wurtsalt ZnZrN2 / G0W0 with spin-orbit coupling / calculated band gap Eg 3.1 eV
magnesium orthosilicate (Mg2SiO4) (space group Fd-3m) / DFT (r2SCAN) / maximum directional lattice thermal conductivity at 300 K from the Boltzmann transport equation with r2SCAN 33.37 W/mK
antiperovskite Mn3PdN / DFT (r2SCAN) / calculated band gap Eg 0.0 eV
HfTeO5 (space group C2/c), start: r²SCAN, carriers: electrons / G₀W₀@r2SCAN / G0W0 electron effective mass along the lightest direction 0.35 mₑ / me* (G0W0, heaviest direction) 1.17 mₑ / assured G0W0 electron DOS effective mass 0.62 mₑ / n-type Fermi surface complexity factor Nv*K* from G0W0 1.2 / assured electron complexity factor (G0W0) 1.2